First-principles data

- Pd5 Rh1 Sn2 [Pbam]: r²SCAN Sn 5p orbital occupancy per atom 2.4, occupied Sn 5p band center relative to the Fermi level -4.13 eV
- Bi1 Ga1 I6 Tl2 [R3]: r2SCAN+rVV10 Ga 4s orbital occupancy per atom 1.9, mean energy of the filled gallium 4s states measured from the valence band edge -4.10 eV, Ga 4p orbital occupancy per atom 1.2, I 5p orbital occupancy per atom 5.2, mean energy of the filled iodine 5p states measured from the valence band edge -2.49 eV
- Ca2 In1 Sn1 [P21/m]: r²SCAN In 5s orbital occupancy per atom 1.5, occupied In 5s band center relative to the Fermi level -5.18 eV, In 5p orbital occupancy per atom 2.9, occupied In 5p band center relative to the Fermi level -1.56 eV, Sn 5s orbital occupancy per atom 1.5, occupied Sn 5s band center relative to the Fermi level -7.13 eV
- Ca2 La1 O6 Sb1 [P21/c]: r²SCAN La 5d orbital occupancy per atom 1.2, mean energy of the filled lanthanum 5d states measured from the valence band edge -2.39 eV, La 4f orbital occupancy per atom 0.3, mean energy of the filled lanthanum 4f states measured from the valence band edge -1.31 eV, Sb 5s orbital occupancy per atom 0.7, mean energy of the filled antimony 5s states measured from the valence band edge -7.06 eV
- Ga3 Ru1 Sc4 [P4/mmm]: r²SCAN Ga 4p orbital occupancy per atom 2.4, occupied Ga 4p band center relative to the Fermi level -2.53 eV
- Hf6C5O [C2/m]: r²SCAN Hf 5d orbital occupancy per atom 2.6, occupied Hf 5d band center relative to the Fermi level -4.25 eV, C 2p orbital occupancy per atom 3.4, occupied C 2p band center relative to the Fermi level -3.56 eV, O 2p orbital occupancy per atom 4.9, occupied O 2p band center relative to the Fermi level -6.70 eV
- Ta6Nb5Ir [Immm]: r²SCAN Ta 5d orbital occupancy per atom 3.9, occupied Ta 5d band center relative to the Fermi level -1.89 eV, Nb 4d orbital occupancy per atom 4.4, occupied Nb 4d band center relative to the Fermi level -1.77 eV, Ir 5d orbital occupancy per atom 7.8, occupied Ir 5d band center relative to the Fermi level -3.56 eV
- Mg6Pd10Cu [P-31m]: r²SCAN Pd 4d orbital occupancy per atom 9.6, occupied Pd 4d band center relative to the Fermi level -2.85 eV, Cu 3d orbital occupancy per atom 9.8, occupied Cu 3d band center relative to the Fermi level -2.23 eV
- Ge2 Si1 Ti3 Zr3 [P-62m]: r²SCAN Zr 4d orbital occupancy per atom 3.2, occupied Zr 4d band center relative to the Fermi level -1.56 eV, Ti 3d orbital occupancy per atom 2.9, occupied Ti 3d band center relative to the Fermi level -1.26 eV, Ge 4s orbital occupancy per atom 1.3, occupied Ge 4s band center relative to the Fermi level -8.75 eV
- Ba1 Cs1 F6 Hg1 [Imma]: r²SCAN Cs 5p orbital occupancy per atom 6.0, mean energy of the filled cesium 5p states measured from the valence band edge -5.01 eV, Ba 5p orbital occupancy per atom 5.9, mean energy of the filled barium 5p states measured from the valence band edge -8.96 eV, Hg 5d orbital occupancy per atom 9.5, mean energy of the filled mercury 5d states measured from the valence band edge -4.86 eV
- Br2 I4 Pt1 Tl2 [C2/m]: r2SCAN+rVV10 Tl 6s orbital occupancy per atom 2.0, mean energy of the filled thallium 6s states measured from the valence band edge -3.99 eV, Tl 6p orbital occupancy per atom 0.9, Pt 5d orbital occupancy per atom 8.5, mean energy of the filled platinum 5d states measured from the valence band edge -3.72 eV, I 5p orbital occupancy per atom 5.1
- MgZnF4 [Pnc2]: r²SCAN Zn 3d orbital occupancy per atom 10, mean energy of the filled zinc 3d states measured from the valence band edge -2.74 eV, F 2p orbital occupancy per atom 5.8, mean energy of the filled fluorine 2p states measured from the valence band edge -2.60 eV
- α-BaAl2Ge2: r²SCAN Ba 5p orbital occupancy per atom 5.9, occupied Ba 5p band center relative to the Fermi level -14.16 eV, Al 3p orbital occupancy per atom 2.0, occupied Al 3p band center relative to the Fermi level -4.30 eV, Ge 4s orbital occupancy per atom 1.3, occupied Ge 4s band center relative to the Fermi level -8.87 eV
- Cl9 Cs2 K1 Sb2 [P-3m1]: r2SCAN+rVV10 Sb 5p orbital occupancy per atom 2.0, Cl 3p orbital occupancy per atom 5.5, mean energy of the filled chlorine 3p states measured from the valence band edge -3.01 eV
- arsenopyrite-type FeAsTe: r²SCAN Te 5s orbital occupancy per atom 1.8, mean energy of the filled tellurium 5s states measured from the valence band edge -11.57 eV, Te 5p orbital occupancy per atom 4.0, mean energy of the filled tellurium 5p states measured from the valence band edge -3.50 eV
- Ce8 Mn1 S17 [C2/m]: r²SCAN Ce 5d orbital occupancy per atom 2.0, Ce 4f orbital occupancy per atom 1.0, occupied Ce 4f band center relative to the Fermi level -1.48 eV, Mn 3d orbital occupancy per atom 5.2, occupied Mn 3d band center relative to the Fermi level -3.53 eV, S 3p orbital occupancy per atom 4.5
- Ni3 Ti2 Zn2 [R-3m]: r²SCAN Ti 3d orbital occupancy per atom 3.1, occupied Ti 3d band center relative to the Fermi level -2.41 eV, Ni 3d orbital occupancy per atom 8.8, occupied Ni 3d band center relative to the Fermi level -2.59 eV, Zn 3d orbital occupancy per atom 10, occupied Zn 3d band center relative to the Fermi level -7.51 eV
- C10H8N2O [P-1]: r2SCAN+rVV10 C 2p orbital occupancy per atom 2.7, mean energy of the filled carbon 2p states measured from the valence band edge -5.29 eV, H 1s orbital occupancy per atom 0.7, mean energy of the filled hydrogen 1s states measured from the valence band edge -5.53 eV, O 2p orbital occupancy per atom 4.2, mean energy of the filled oxygen 2p states measured from the valence band edge -6.26 eV
- P1 Pt1 Sm1 [P-6m2]: r²SCAN Sm 5d orbital occupancy per atom 2.1, occupied Sm 5d band center relative to the Fermi level -3.10 eV, Pt 5d orbital occupancy per atom 9.0, occupied Pt 5d band center relative to the Fermi level -3.89 eV, P 3p orbital occupancy per atom 3.8, occupied P 3p band center relative to the Fermi level -3.96 eV
- La2Au3Al [Fmmm]: r²SCAN La 5d orbital occupancy per atom 2.2, occupied La 5d band center relative to the Fermi level -2.56 eV, La 4f orbital occupancy per atom 0.2, occupied La 4f band center relative to the Fermi level -1.99 eV, Au 5d orbital occupancy per atom 9.6, occupied Au 5d band center relative to the Fermi level -4.89 eV
- La3PTe2 [Immm]: r2SCAN+rVV10 La 5d orbital occupancy per atom 2.1, La 4f orbital occupancy per atom 0.2, occupied La 4f band center relative to the Fermi level -2.28 eV, P 3p orbital occupancy per atom 3.8, occupied P 3p band center relative to the Fermi level -2.72 eV, Te 5s orbital occupancy per atom 1.6
- α-Sn2P2O7 [P21/c]: r²SCAN Sn 5s orbital occupancy per atom 1.7, mean energy of the filled tin 5s states measured from the valence band edge -3.47 eV, Sn 5p orbital occupancy per atom 1.0, mean energy of the filled tin 5p states measured from the valence band edge -3.86 eV, P 3p orbital occupancy per atom 1.0, mean energy of the filled phosphorus 3p states measured from the valence band edge -6.34 eV
- YZr2 [Cmcm]: r²SCAN Y 4d orbital occupancy per atom 2.2, occupied Y 4d band center relative to the Fermi level -1.09 eV, Zr 4d orbital occupancy per atom 3.0, occupied Zr 4d band center relative to the Fermi level -1.22 eV
- In2S3 [C2/m]: r²SCAN In 5s orbital occupancy per atom 0.9, mean energy of the filled indium 5s states measured from the valence band edge -5.55 eV, In 5p orbital occupancy per atom 1.5, S 3p orbital occupancy per atom 4.6, mean energy of the filled sulfur 3p states measured from the valence band edge -1.93 eV
- Al2 C1 Co1 Ti3 [Fd-3m]: r²SCAN Ti 3d orbital occupancy per atom 2.8, occupied Ti 3d band center relative to the Fermi level -1.86 eV, Co 3d orbital occupancy per atom 8.0, occupied Co 3d band center relative to the Fermi level -1.64 eV, Al 3p orbital occupancy per atom 2.5, occupied Al 3p band center relative to the Fermi level -2.95 eV
- Co2 Hf5 Pd1 Zr2 [P4/mbm]: r²SCAN Hf 5d orbital occupancy per atom 3.0, occupied Hf 5d band center relative to the Fermi level -2.03 eV, Zr 4d orbital occupancy per atom 3.0, occupied Zr 4d band center relative to the Fermi level -1.43 eV, Co 3d orbital occupancy per atom 7.9, occupied Co 3d band center relative to the Fermi level -2.16 eV
- Al2 Cu1 S1 Se3 [P1]: r²SCAN Cu 3d orbital occupancy per atom 9.6, occupied Cu 3d band center relative to the Fermi level -2.11 eV, Al 3p orbital occupancy per atom 1.6, Se 4p orbital occupancy per atom 4.6, occupied Se 4p band center relative to the Fermi level -2.51 eV, S 3p orbital occupancy per atom 4.8
- In1 Li2 S4 Y1 [P2/m]: r²SCAN Y 4d orbital occupancy per atom 1.8, In 5s orbital occupancy per atom 0.9, mean energy of the filled indium 5s states measured from the valence band edge -5.73 eV, In 5p orbital occupancy per atom 1.5, S 3p orbital occupancy per atom 4.9, mean energy of the filled sulfur 3p states measured from the valence band edge -1.69 eV
- Al1 Pd1 Ru1 Sc1 [F-43m]: r²SCAN Al 3p orbital occupancy per atom 2.2, occupied Al 3p band center relative to the Fermi level -3.48 eV
- Cs3K2AuBi2 [R-3m]: r2SCAN+rVV10 Bi 6s orbital occupancy per atom 1.8, mean energy of the filled bismuth 6s states measured from the valence band edge -9.61 eV, Bi 6p orbital occupancy per atom 4.6, mean energy of the filled bismuth 6p states measured from the valence band edge -0.78 eV
- Ag1 Cl6 Rb2 Yb1 [Fm-3m]: r2SCAN+rVV10 Rb 4p orbital occupancy per atom 6.0, mean energy of the filled rubidium 4p states measured from the valence band edge -9.85 eV, Ag 4d orbital occupancy per atom 9.8, mean energy of the filled silver 4d states measured from the valence band edge -1.91 eV, Yb 5d orbital occupancy per atom 1.9, Yb 4f orbital occupancy per atom 13.2
- Br1 Lu1 Se1 [Pmmn]: r2SCAN+rVV10 Lu 5d orbital occupancy per atom 1.8, Lu 4f orbital occupancy per atom 14, mean energy of the filled lutetium 4f states measured from the valence band edge -4.19 eV, Se 4p orbital occupancy per atom 4.7, mean energy of the filled selenium 4p states measured from the valence band edge -1.81 eV, Br 4p orbital occupancy per atom 5.3